ωB97M-V//ωB97X-D3(BJ) gives the product complex of the gas-phase ligand exchange MoCl5 + AlI3 → MoCl4I + AlClI2 (doublet) (remark: not checked against measurements) a H(298 K) − ΣH(free reactants, 298 K) of -113.0 kJ/mol. PBEsol gives the band of the C-H stretch of CH bonded to three Si (one mode per cell) at the reacting site before the step H* + H* → H2(g) (at an atom of a step's edge and the lower terrace's nearest (C-H and Si-H); with very narrow terraces) on H/4H-SiC(0001) with bilayer steps (A$_{cell}$ = 2.6 nm²) an average length of the stretching bonds of 1.110 angstrom. r²SCAN + T-matrix and Boltzmann transport predicts that H on P's site in zinc-blende InP (space group F-43m) (charge +2, H relaxed off the site, no free-carrier scattering, 1e20 defects/cm³) (remark: this method missed its lab check on dopants that give free carriers) has a phonon thermal conductivity at room temperature with the defect's mass mismatch but unchanged force constants of 56.7 W m⁻¹ K⁻¹. r²SCAN on r²SCAN+rVV10 geometries gives a free-standing Hf$_{0.5}$Zr$_{0.5}$O$_{2}$ slab (parent phase: polar orthorhombic Pca21, orientation: (101), cation layers: 8) (polar axis c, Hf and Zr in alternate planes, in-plane lattice relaxed, with areas as cut, with 1 × (OH⁻ added on the positive face and H⁺ added on the negative face) per 37 Å² cell) (remark: not checked against measurements; sensitive to the arrangement of H) an E$_{vac}$(P+ face) − E$_{vac}$(P− face) of -0.05 eV.